r²SCAN+rVV10 gives non-polar orthorhombic (Pbcn) Hf0.5Zr0.5O2 with Sn on 6.25% of the cation sites and uncompensated vacancies on 3.12% of the O sites (stress-free, one quasi-random Hf15Zr15Sn2O62 cell) an effective coordination number (ECN) of Sn of 5.0, an average length of bonds to Sn of 2.232 Å, an effective coordination number (ECN) of Hf of 5.7, an average length of bonds to Hf of 2.074 Å, an effective coordination number (ECN) of Zr of 5.6 and an average length of bonds to Zr of 2.095 Å.